[PET-OMat-S (machine-learned potential)] CdAl4As4S (R3m, #160) (remark: without LO-TO splitting): highest zone-center phonon = 439 cm-1
[GGA-PBEsol] SrAg6F8 (R-3, #148), uniaxial strain ∥ [1-100]: +3%, transverse dimensions constant: mean distance to the nearest neighbour = 2.261 Å, shortest distance from F to its first shell of neighbours = 2.228 Å, longest distance from F to its first shell of neighbours = 2.887 Å
[r²SCAN] W2Nb4C5Si (P3m1, #156): density = 9.610 g/cm³, mean distance to the nearest neighbour = 2.248 Å, lattice constant a = 3.002 Å, lattice constant c = 18.32 Å, mean distance from the Nb site to its first shell of neighbours = 2.271 Å
[r²SCAN] Sr4Au4As3P (Imm2, #44), (001) plane strained biaxially by -1.5%: lowest optical phonon at the zone centre (negative if imaginary) = 27.54 cm⁻¹